DFT results

When a monoclinic ordered Ba0.75Sr0.25(100) slab in C2/m (12.2 Å thick) is calculated with GGA-PBEsol, the surface energy σ is 0.36 J/m².